{"formula": "tetragonal La₂ScInO", "sg": "P4/mmm, no. 123", "xc": "MACE-MPA-0 (machine-learned potential)", "remark": "without LO-TO splitting", "highest phonon wavenumber at q = 0 (without LO–TO splitting) [cm^-1]": 284}
{"formula": "tetragonal Cs₃AuCl₂", "sg": "I4/mmm, no. 139", "xc": "PBEsol+D3", "remark": "without LO-TO splitting", "highest phonon wavenumber at q = 0 (without LO–TO splitting) [cm^-1]": 129}
{"formula": "Ga3AlAsSb3", "sg": "P3m1", "xc": "DFT-HSE06", "remark": "without LO-TO splitting", "highest phonon wavenumber at q = 0 (without LO–TO splitting) [cm^-1]": 334}
{"formula": "MgBi2F8", "sg": "C2/m", "xc": "DFT-r2SCAN", "remark": "without LO-TO splitting", "highest phonon wavenumber at q = 0 (without LO–TO splitting) [cm^-1]": 530}
{"formula": "tetragonal Zr₄AgGa", "sg": "I422, no. 97", "case": "[100] axis strained uniaxially by -2.4%", "xc": "DFT-r2SCAN", "remark": "without LO-TO splitting", "highest phonon wavenumber at q = 0 (without LO–TO splitting) [cm^-1]": 246}
{"formula": "cubic NiMnCr₄Se₈", "sg": "F4̄3m, no. 216", "xc": "DFT-PBEsol", "remark": "doubtful; without LO-TO splitting", "highest phonon wavenumber at q = 0 (without LO–TO splitting) [cm^-1]": 275}
{"formula": "gamma TiAl", "xc": "DFT-HSE06", "remark": "without LO-TO splitting", "highest phonon wavenumber at q = 0 (without LO–TO splitting) [cm^-1]": 298}
{"formula": "tetragonal LuMo₅", "sg": "P4/mmm, no. 123", "xc": "PET-OMat-S (machine-learned potential)", "remark": "without LO-TO splitting", "highest phonon wavenumber at q = 0 (without LO–TO splitting) [cm^-1]": 245}
{"formula": "monoclinic TlCl₂Br", "sg": "Cm, no. 8", "case": "under an applied pressure of 4.5 GPa", "xc": "SevenNet-l3i5+D3(BJ) (machine-learned potential)", "remark": "without LO-TO splitting", "highest phonon wavenumber at q = 0 (without LO–TO splitting) [cm^-1]": 249}
{"formula": "tetragonal ordered YSc₀.₅In₀.₅N₂", "sg": "P4/mmm, no. 123", "case": "(001) in-plane biaxial strain of +3%, no out-of-plane cell relaxation", "xc": "MACE-MPA-0 (machine-learned potential)", "remark": "without LO-TO splitting", "highest phonon wavenumber at q = 0 (without LO–TO splitting) [cm^-1]": 460}
{"formula": "Cd2Hg3S3Se2", "sg": "Imm2", "xc": "Stillinger-Weber (force field)", "remark": "without LO-TO splitting", "highest phonon wavenumber at q = 0 (without LO–TO splitting) [cm^-1]": 355}
{"formula": "Ta3Nb2N5", "sg": "P-6m2", "xc": "DFT-PBEsol", "remark": "without LO-TO splitting", "highest phonon wavenumber at q = 0 (without LO–TO splitting) [cm^-1]": 626}
{"formula": "MgGe2S2Se", "sg": "Immm", "xc": "PET-OMat-S (machine-learned potential)", "remark": "without LO-TO splitting", "highest phonon wavenumber at q = 0 (without LO–TO splitting) [cm^-1]": 217}
{"formula": "hexagonal FeNiP", "sg": "P6̄2m, no. 189", "xc": "SevenNet-l3i5 (machine-learned potential)", "remark": "without LO-TO splitting", "highest phonon wavenumber at q = 0 (without LO–TO splitting) [cm^-1]": 411}
{"formula": "rhombohedral LiRhSSe", "sg": "R3m, no. 160", "xc": "PET-MAD-S 1.6 (machine-learned potential)", "remark": "without LO-TO splitting", "highest phonon wavenumber at q = 0 (without LO–TO splitting) [cm^-1]": 297}
{"formula": "PbAt2", "sg": "P63mc", "case": "+2.4% uniaxial strain along [11-20]", "xc": "DFT (LDA)", "remark": "without LO-TO splitting", "highest phonon wavenumber at q = 0 (without LO–TO splitting) [cm^-1]": 113}